Crystal  Case  Functional  Remark  Infrared intensity (per cell, field normal to the surface) [km/mol]
α-cristobalite SiO$_{2}$(101) surface with 4.9 single silanol groups per nm²  band of the Al-O stretch of OH bonded to Al (one mode per cell) at the reacting site after the step Al-O-H* + HfCl4 → Al-O-HfCl3* + HCl (earlier: AlMe3 monomer binds at O-H and loses Me as CH4, then H2O replaces the grafted group's Me with OH, releasing CH4 (twice)), in-plane cell area of 1.6 nm²  DFT (PBEsol)  not checked against measurements; the product may have lower forms; less sure, as it couples to atoms that were held  8.5